DFT results

| Formula | Case | Method | Remark | Result |
|---|---|---|---|---|
| rutile TiO2 with 1 Al for Ti and 1 interstitial H in 8 formula units | lowest arrangement found, (101) film clamped to the lattice of MoO2, space group P1 | PBEsol | not checked against measurements; for one orientation of the dopants | wavenumber of the lowest-lying optic mode at the Brillouin-zone centre (25-atom cell, no LO–TO splitting) 63 cm^-1; highest zone-centre optical phonon frequency in the 25-atom cell without LO-TO splitting 3429 cm^-1 |
| rutile TiO2/ZrO2 (110) superlattice | repeat unit of 1 + 3 cation layers, cell fully relaxed in Pm symmetry | PBEsol | not checked against measurements | wavenumber of the lowest-lying optic mode at the Brillouin-zone centre (48-atom cell, no LO–TO splitting) 42 cm^-1; highest zone-centre optical phonon frequency in the 48-atom cell without LO-TO splitting 792 cm^-1 |